Simulation summary

MS-PBEl gives tetragonal In₃CuY [I4mm, tetragonal] (remark: doubtful: it includes the strain energy of another functional's geometry) an E_f of -0.3 eV atom⁻¹.
PET-OMat-S+D3(BJ) (machine-learned potential) gives hexagonal BiBa₂Li₂As [P-6m2, hexagonal] an E_f of -0.9 eV atom⁻¹.